DFT results

Compound & Space group & System & Method & Remark & Result \\
\hline
tetragonal rutile stannic oxide & - & 300 K, relaxation-time approximation & PBEsol (partly with r²SCAN force constants) + Boltzmann transport (3- and 4-phonon and isotope scattering) & - & vibrational frequency below which modes carry 10% of the phonon heat flux 0.74 THz; vibrational frequency below which modes carry 50% of the phonon heat flux 3.0 THz; vibrational frequency below which modes carry 90% of the phonon heat flux 6.8 THz \\
zinc-blende BP & F-43m & interstitial N, charge +1, no free-carrier scattering, 1e20 defects/cm³, 300 K, relaxation-time approximation & HSE06 (partly with r²SCAN force constants) + T-matrix and Boltzmann transport & the same calculation in r2SCAN missed its lab check on dopants that give free carriers; from a small supercell, whose images affect the defect strongly & vibrational frequency below which modes carry 50% of the phonon heat flux 3.2 THz; MFP at the 50% point of the phonon thermal conductivity accumulation function 830 nm \\
zinc-blende Ge₀.₅Si₀.₅ & - & W at the Ge position, ordered model, neutral, 2 unpaired electrons, 1e20 defects/cm³, 300 K, relaxation-time approximation & r²SCAN + T-matrix and Boltzmann transport & this method missed its lab check; leaves out scattering by the defect's spin or reorientation; the real, disordered material conducts heat much less well & vibrational frequency below which modes carry 50% of the phonon heat flux 1.4 THz; MFP at the 50% point of the phonon thermal conductivity accumulation function 490 nm \\
zinc-blende GaAs & F-43m & Si on Ga's site, charge +1, no free-carrier scattering, 1e20 defects/cm³, 300 K, relaxation-time approximation & HSE06 (partly with r²SCAN force constants) + T-matrix and Boltzmann transport & the same calculation in r2SCAN missed its lab check on dopants that give free carriers; the defect's scattering is probably a little low & vibrational frequency below which modes carry 50% of the phonon heat flux 1.6 THz; MFP at the 50% point of the phonon thermal conductivity accumulation function 270 nm \\
3C-silicon carbide & F4̄3m, no. 216 & Ca at the Si position, charge -1, 1 unpaired electron, no free-carrier scattering, 1e20 defects/cm³, 300 K, relaxation-time approximation & HSE06 (partly with r²SCAN force constants) + T-matrix and Boltzmann transport & the same calculation in r2SCAN missed its lab check on dopants that give free carriers; the defect's scattering is probably a little low; leaves out scattering by the defect's spin or reorientation; may not be converged in the phonon mesh; from a small supercell, whose images affect the defect strongly & vibrational frequency below which modes carry 50% of the phonon heat flux 2.1 THz; MFP at the 50% point of the phonon thermal conductivity accumulation function 2100 nm \\
MgO (magnesia) & - & Zn interstitial, charge +2, no free-carrier scattering, 1e20 defects/cm³, 300 K, relaxation-time approximation & r²SCAN + T-matrix and Boltzmann transport & this method missed its lab check on dopants that give free carriers; the defect's scattering is probably a little low & vibrational frequency below which modes carry 50% of the phonon heat flux 6.4 THz; MFP at the 50% point of the phonon thermal conductivity accumulation function 22 nm \\
diamond cubic Si & Fd-3m & Be on Si's site, charge -2, no free-carrier scattering, 1e20 defects/cm³, 300 K, relaxation-time approximation & r²SCAN + T-matrix and Boltzmann transport & this method missed its lab check on dopants that give free carriers & vibrational frequency below which modes carry 50% of the phonon heat flux 2.4 THz; MFP at the 50% point of the phonon thermal conductivity accumulation function 630 nm \\
GaSb (gallium antimonide) & - & C at the Ga position, charge +1, no free-carrier scattering, 1e20 defects/cm³, 300 K, relaxation-time approximation & r²SCAN + T-matrix and Boltzmann transport & this method missed its lab check on dopants that give free carriers; the defect's scattering is probably a little low & vibrational frequency below which modes carry 50% of the phonon heat flux 1.1 THz; MFP at the 50% point of the phonon thermal conductivity accumulation function 630 nm \\
zinc-blende AlAs & F-43m & interstitial Zn, charge +2, no free-carrier scattering, 1e20 defects/cm³, 300 K, relaxation-time approximation & HSE06 (partly with r²SCAN force constants) + T-matrix and Boltzmann transport & the same calculation in r2SCAN missed its lab check on dopants that give free carriers; the defect's scattering is probably a little low & vibrational frequency below which modes carry 50% of the phonon heat flux 1.5 THz; MFP at the 50% point of the phonon thermal conductivity accumulation function 440 nm \\
alpha-aluminum oxide & - & Ta at the Al position, charge +2, no free-carrier scattering, 1e20 defects/cm³, 300 K, relaxation-time approximation & PBEsol (partly with r²SCAN force constants) + T-matrix and Boltzmann transport & the same calculation in r2SCAN missed its lab check on dopants that give free carriers; the defect's scattering is probably a little low; may not be converged in the phonon mesh & vibrational frequency below which modes carry 50% of the phonon heat flux 5.3 THz; MFP at the 50% point of the phonon thermal conductivity accumulation function 26 nm \\
alpha-beryllia & - & C at the Be position, charge -4, C relaxed off the site, like an interstitial beside a vacancy, no free-carrier scattering, 1e20 defects/cm³, 300 K, relaxation-time approximation & r²SCAN + T-matrix and Boltzmann transport & this method missed its lab check on dopants that give free carriers; the defect's scattering is probably a little low & vibrational frequency below which modes carry 50% of the phonon heat flux 7.0 THz; MFP at the 50% point of the phonon thermal conductivity accumulation function 29 nm \\
zinc-blende boron nitride & - & P at the B position, neutral, 1e20 defects/cm³, 300 K, relaxation-time approximation & HSE06 (partly with r²SCAN force constants) + T-matrix and Boltzmann transport & the same calculation in r2SCAN missed its lab check; from a small supercell, whose images affect the defect strongly & vibrational frequency below which modes carry 50% of the phonon heat flux 5.9 THz; MFP at the 50% point of the phonon thermal conductivity accumulation function 590 nm \\